PX-phase PTO (110) (terminated by Pb over O, from the bulk band edges) was studied in DFT (r2SCAN), where its VBM depth below vacuum equals 5.19 eV. In experiments on PbTiO3 (P4mm), the ionisation energy is 6.9 eV (valence band maximum relative to vacuum).
a (11-1)-oriented C14H8AgN5 surface [C2/c, #15] (top layer 2 H, then 2 C) was studied in r2SCAN+rVV10, where its surface energy σ equals 0.14 J/m^2.
Within PBE0, F on O's site next to O on N's site in Si2N2O [Cmc21] is found to have an association energy (energy released on pairing) for (F<sub>O</sub>–O<sub>N</sub>)<sup>2+</sup> from F<sub>O</sub><sup>+</sup> + O<sub>N</sub><sup>+</sup> of -0.60 eV, an association energy (energy released on pairing) for (F<sub>O</sub>–O<sub>N</sub>)<sup>0</sup> from F<sub>O</sub><sup>-</sup> + O<sub>N</sub><sup>+</sup> of 1.99 eV and an association energy (energy released on pairing) for (F<sub>O</sub>–O<sub>N</sub>)<sup>2-</sup> from F<sub>O</sub><sup>-</sup> + O<sub>N</sub><sup>-</sup> of 0.41 eV.
Within DFT (r2SCAN), Al<sub>2</sub>C<sub>3</sub>N<sub>6</sub> (10-11) [R-3c, No. 167] (terminated by N over CN, from the bulk band edges) is found to have a VBM depth below vacuum of 7.75 eV.